{"formula": "NH-decorated O vacancy near the interface of amorphous SiO2 on a β-Ga2O3(-201) substrate", "case": "1.0 Å inside β-phase Ga2O3 from interface #1", "xc": "HSE06", "remark": "one site in one model; the passivant doesn't stay bonded at the defect; includes a wider rearrangement of the stack; an unsure charge correction; not checked against measurements", "binding energy (positive if bound) relative to a free NH radical (Fermi level at the VBM of β-Ga2O3) [eV]": 9.62}